We ran r2SCAN+rVV10 on the (101) surface of Dy2NiSb4 (space group P-4m2) (no spin) and found that its surface energy γ is 1.06 J/m².

We ran r2SCAN+rVV10 on Rh7VSe36Cl24 (space group P1) (remark: the magnetic order is undecided) and found that its maximum local magnetic moment is 1.59 μ_B, its magnetization is 0.01 T and its energetic preference for ferromagnetism over the lowest-lying alternative ordering is 0.0 meV per magnetic atom.

We ran DFT-r2SCAN on the (11-20) surface of AgScS2 (space group R3m) and found that its NH3 adsorption energy (r2SCAN) is -1.27 eV.

When thortveitite-type Mn2P2O7 is calculated with r2SCAN+U, the bulk elastic modulus is 126 GPa.

When K2MgHfO4 (space group P2/m) is calculated with DFT-r2SCAN, the total magnetic moment per atom is 0.00 μB/atom.

When a neutral S vacancy defect in CaAg2S2 (space group P-3m1) is calculated with DFT-r2SCAN, the change in net spin moment caused by a single vacancy is 0.00 μ_B.

We ran DFT-r2SCAN on BaNd2Mn2O7 (space group I4/mmm) and found that its elongation of the crystal's equilibrium form is 1, its flatness of the equilibrium crystal habit is 1.24, its surface energy weighted by Wulff facet area fractions is 1.03 J/m², its nanoparticle formation energy (size 5 nm) is -2.856 eV atom⁻¹, its sphericity Ψ of the equilibrium particle shape is 0.90 and its contribution of {001} to the surface area of the equilibrium crystal shape (ECS) is 33.5 %.

We ran r2SCAN+rVV10 on the (31-3) surface of Mg7Tl5 (space group C2/m) and found that its surface energy γ is 0.61 J/m².

When PtSeS (space group P3m1) is calculated with r2SCAN+D4, the bulk elastic modulus is 46 GPa.

When a neutral Y vacancy in Y2Pt2In (space group P4/mbm) (Y-rich) is calculated with DFT-r2SCAN, the defect formation energy is 3.99 eV.

We ran r2SCAN+rVV10 on AgHg2AlS4 (space group I-42m) and found that its enthalpy of formation is -0.55 eV atom⁻¹.

When the (103) surface of CdGe2Te3 (space group Immm) is calculated with DFT-r2SCAN (remark: on (103), next to Ge and Te), the r2SCAN E_act for surface dissociation of H2 (gas-phase initial state) is 1.222 eV and the E_TS(H2 dissociation, r²SCAN) is 1.22 eV.

When AgCdAlTe3 (space group I-42d) is calculated with r2SCAN+rVV10, the enthalpy of formation is -0.43 eV atom⁻¹.

When alpha-NaAlO2 (space group R-3m) is calculated with DFT-HSE06, the calculated lowest direct bandgap is 6.86 eV.

We ran r2SCAN+rVV10 on MnNiP2 (space group Pmc21) and found that its volume is 11.9 Å³ per atom.

When the (211) surface of tetragonal Nb5Ge3 is calculated with r2SCAN+rVV10, the surface energy γ is 2.56 J/m².

When SrCaSn (space group Pnma) is calculated with the study of doping limits (r2SCAN+rVV10, against HSE06's band edges), the n-type doping limit below the conduction band minimum is -0.78 eV and the E_pin(p-type) − E_VBM is -0.68 eV.

When In2Ir2O7 (space group Fd-3m) is calculated with DFT-r2SCAN, the volume is 11.4 Å³ per atom.

We ran DFT-PBEsol on Ti4AlBi2 (space group I4/mcm) and found that its G is 38 GPa and its elastic modulus is 99 GPa.

When the (311) surface of Sc2FeIr5B2 (space group P4/mbm) is calculated with DFT-r2SCAN, the surface energy γ is 2.40 J/m².

We ran DFT-r2SCAN on the (111) surface of AuCu3-type PrSn3 and found that its r2SCAN molecular adsorption energy of H2O is -0.71 eV.

We ran HSE06 with spin-orbit coupling where it matters, over all directions on PrIO5 (space group C2/c) (carriers: electrons) (remark: without spin-orbit coupling) and found that its CBM effective mass is 0.53 m0.

When SrV3O8 (space group C2/m) is calculated with r2SCAN+U, the theoretical density is 3.62 g/cm³ and the formation energy with respect to competing phases is 10 meV per atom.

When the (102) surface of HfGeSe3 (space group Pnma) is calculated with r2SCAN+rVV10, the surface energy γ is 0.22 J/m².

When Ag(C4H6N2S)(NO3) (space group P21/c) is calculated with DFT-HSE06, the calculated electronic band gap is 4.04 eV.

We ran DFT-HSE06 on MgGe2B2O8 (space group P-1) and found that its calculated electronic band gap is 5.08 eV.

We ran DFT-r2SCAN on CuHg2InSe4 (space group Cm) and found that its enthalpy of formation is -0.39 eV atom⁻¹.

We ran DFT-r2SCAN on the (103) surface of CoNiAl2 (space group P4/mmm) and found that its workfunction is 4.53 eV.

When a neutral N vacancy defect in ordered In0.125Ga0.875N (space group Cm) (N-rich) is calculated with DFT-r2SCAN, the defect formation energy is 2.63 eV.

When the (023) surface of Gd2ZrO5 (space group Cmcm) is calculated with DFT-r2SCAN, the surface energy γ is 1.04 J/m².

When chalcopyrite ZnGeAs2 (space group I-42d) is calculated with the study of doping limits (r2SCAN, against HSE06's band edges), the n-type doping limit below the conduction band minimum is 0.05 eV, the E_pin(p-type) − E_VBM is -0.39 eV and the lower of the n-type and p-type doping limits is -0.39 eV.

When LaNi2Si (space group Cmcm) (slab: large) is calculated with DFT-r2SCAN (remark: +4.13 eV on another face), the difference in adsorption energies (C minus O) at the r²SCAN level is 3.74 eV.